Calculated properties

Compound & Case & Functional & Remark & Result \\
\hline
gas-phase reaction V(NtBu)(OMe)3 → V(NtBu)(OMe)2 + OMe & - & a collision-limit estimate on CCSD(T)//PBE0-D3(BJ) & not checked against measurements & upper bound on log10(k∞/s⁻¹) at 200 °C -20.5; upper bound on log10(k∞/s⁻¹) at 300 °C -13.4; upper bound on log10(k∞/s⁻¹) at 400 °C -8.4 \\
gas-phase reaction MoCl4(NCMe)2 → MoCl3(NCMe)2 + Cl & NCMe: acetonitrile & a collision-limit estimate on PBE0-D3(BJ) & not checked against measurements; a ground state's spin is unsure & upper bound on log10(k∞/s⁻¹) at 200 °C -13.4; upper bound on log10(k∞/s⁻¹) at 300 °C -8.0; upper bound on log10(k∞/s⁻¹) at 400 °C -4.3 \\
gas-phase reaction Zr(allyl)Cl3 → ZrCl3 + allyl & - & a collision-limit estimate on r2SCAN-D4//PBE0-D3(BJ) & not checked against measurements & upper bound on log10(k∞/s⁻¹) at 400 °C -0.8 \\
the gas-phase reaction AlMeCl2(C2H4) → AlMeCl2 + C2H4 & - & a collision-limit estimate on PBE0-D3(BJ) & not checked against measurements & upper bound on log10(k∞/s⁻¹) at 200 °C 12.3 \\
gas-phase reaction [Cd(OMe)2]2 → 2 Cd(OMe)2 & - & a collision-limit estimate on CCSD(T)//PBE0-D3(BJ) & not checked against measurements & upper bound on log10(k∞/s⁻¹) at 200 °C 1.2 \\
gas-phase reaction Mo(CO)5(NCMe) → Mo(CO)5 + MeCN & NCMe: acetonitrile & a collision-limit estimate on ωB97M-V//PBE0-D3(BJ) & not checked against measurements & upper bound on log10(k∞/s⁻¹) at 200 °C 4.6; upper bound on log10(k∞/s⁻¹) at 300 °C 6.9; upper bound on log10(k∞/s⁻¹) at 400 °C 8.5 \\
gas-phase reaction La(OAc)3 → La(OAc)2 + OAc & - & a collision-limit estimate on CCSD(T)//PBE0-D3(BJ) & not checked against measurements; the program warned about an electronic state & upper bound on log10(k∞/s⁻¹) at 200 °C -45.1; upper bound on log10(k∞/s⁻¹) at 300 °C -33.8; upper bound on log10(k∞/s⁻¹) at 400 °C -25.8 \\
gas-phase reaction Ag(hfac)(CNMe) → Ag(hfac) + CNMe & CNMe: methyl isocyanide, hfac: hexafluoroacetylacetonato & a collision-limit estimate on CCSD(T)//PBE0-D3(BJ) & not checked against measurements & upper bound on log10(k∞/s⁻¹) at 200 °C 1.1 \\
the gas-phase reaction [Zn(Me-amd)2]2 → 2 Zn(Me-amd)2 & Me-amd: N,N'-dimethylacetamidinato & a collision-limit estimate on ωB97M(2)//PBE0-D3(BJ) & not checked against measurements & upper bound on log10(k∞/s⁻¹) at 200 °C 5.3; upper bound on log10(k∞/s⁻¹) at 300 °C 7.9; upper bound on log10(k∞/s⁻¹) at 400 °C 9.8 \\
gas-phase reaction BMe2(SiH3) → BMe(SiH3) + Me & - & a collision-limit estimate on ωB97M-V//PBE0-D3(BJ) & not checked against measurements & upper bound on log10(k∞/s⁻¹) at 200 °C -28.0; upper bound on log10(k∞/s⁻¹) at 300 °C -19.9; upper bound on log10(k∞/s⁻¹) at 400 °C -14.2 \\
gas-phase reaction Ti(iPr)(OMe)3 → Ti(OMe)3 + iPr & - & a collision-limit estimate on ωB97M(2)//PBE0-D3(BJ) & not checked against measurements & upper bound on log10(k∞/s⁻¹) at 200 °C -3.3; upper bound on log10(k∞/s⁻¹) at 300 °C 0.8; upper bound on log10(k∞/s⁻¹) at 400 °C 3.7 \\
gas-phase reaction WOCl4(NCMe) → WOCl4 + MeCN & NCMe: acetonitrile & a collision-limit estimate on ωB97M(2)//PBE0-D3(BJ) & not checked against measurements & upper bound on log10(k∞/s⁻¹) at 200 °C 9.8; upper bound on log10(k∞/s⁻¹) at 300 °C 11.2; upper bound on log10(k∞/s⁻¹) at 400 °C 12.1 \\
gas-phase reaction NbCl5(NH3) → NbCl5 + NH3 & - & a collision-limit estimate on PBE0-D3(BJ) & not checked against measurements & upper bound on log10(k∞/s⁻¹) at 200 °C 5.4; upper bound on log10(k∞/s⁻¹) at 300 °C 7.4; upper bound on log10(k∞/s⁻¹) at 400 °C 8.7 \\
the gas-phase reaction Sn(OAc)2 → Sn(OAc) + OAc & - & a collision-limit estimate on PBE0-D3(BJ) & not checked against measurements & upper bound on log10(k∞/s⁻¹) at 200 °C -23.5; upper bound on log10(k∞/s⁻¹) at 300 °C -16.1; upper bound on log10(k∞/s⁻¹) at 400 °C -10.9 \\
the gas-phase reaction [Be(OMe)2]2 → 2 Be(OMe)2 & - & a collision-limit estimate on PBE0-D3(BJ) & not checked against measurements & upper bound on log10(k∞/s⁻¹) at 200 °C -4.7; upper bound on log10(k∞/s⁻¹) at 300 °C -0.2; upper bound on log10(k∞/s⁻¹) at 400 °C 2.9 \\
the gas-phase reaction ZnMePh → ZnMe + Ph & - & a collision-limit estimate on ωB97M(2)//PBE0-D3(BJ) & not checked against measurements & upper bound on log10(k∞/s⁻¹) at 200 °C -21.0; upper bound on log10(k∞/s⁻¹) at 300 °C -14.2; upper bound on log10(k∞/s⁻¹) at 400 °C -9.3 \\